DFT results

[r²SCAN+U+rVV10] Ti8O13 in R-3: calculated density = 3.91 g/cm^3, formation energy with respect to competing phases = 38 meV atom⁻¹
[r²SCAN] Zr6FeGa2 in P-62m, No. 189: volume per atom = 19.9 Å³/atom
[HSE] Rb3AuSn4 in Pmmn, No. 59: computed lowest direct bandgap = 1.12 eV
[r²SCAN] ErNiSn in Pnma, No. 62: bulk modulus B0 = 102 GPa